Within r2SCAN with spin–orbit coupling, Mn5NiRh4 (No. 123) is found to have a MCA constant of 0.18 MJ/m³, an anisotropy energy E_ani of 0.026 meV per magnetic atom, an anisotropy field of 0.25 T, a magnetic hardness parameter of 0.26 and a theoretical (BH)_max of 318 kJ/m³.